Calculations on a (0001)-oriented hexagonal YZnSn surface in No. 194 (Y-terminated, with Zn beneath) with r2SCAN yield a workfunction of 3.14 eV.
Calculations on a (001)-oriented monoclinic C4H10N2O10Zn surface in No. 15 (H-terminated, with O and H beneath, from the bulk band edges) with HSE06 yield a CBM depth below vacuum of 2.70 eV.
Calculations on the (010) surface of petedunnite (CaZnSi2O6) in C2/c (ending in half a plane of O over Ca, from the bulk band edges) with HSE06 yield an IP of 8.22 eV.
With r²SCAN+rVV10 with HSE06 band edges, we obtain for a substitutional indium impurity at the cadmium site (In(Cd)) in orthorhombic ordered CdTe0.75Se0.25 in No. 25 (Wyckoff 1a (0, 0, 0), at the chemical potential limit that most favors the defect) a ΔE_f(q = +1) with the Fermi energy at the VBM of -0.84 eV and a ΔE_f(q = 0) with the Fermi energy at the VBM of 0.55 eV.
Calculations on a neutral missing oxygen atom (v(O)) in cubic Ba2HoRuO6 in No. 225 (oxygen chemical potential at its upper limit) with r2SCAN yield an E_f of 4.13 eV.
Calculations on a missing arsenic atom (v(As)) in chalcopyrite MgSiAs2 in No. 122 with DD-RSH-CAM yield an acceptor ionization energy (-1/0) of 1.16 eV and a (-1/0) CTL below the CBM of 0.76 eV.
Calculations on La on In's site in bixbyite In2O3 in Ia-3 (site 24d at 0.28 0 0.25) with r²SCAN with HSE06 band edges yield a PL band width W(300 K) for electron capture by the +1 state of 0.52 eV.
With r²SCAN with HSE06 band edges, we obtain for interstitial H in AlF3 in Cmcm a no-phonon line energy for hole trapping by the defect in charge state 0 of 6.80 eV, a Franck–Condon relaxation energy on hole trapping by the 0 charge state of 5.06 eV, a photoluminescence peak energy for radiative recombination of a valence-band hole with the defect in charge state 0 of 1.74 eV and an emission linewidth at 300 K for hole capture by the 0 charge state of 1.28 eV.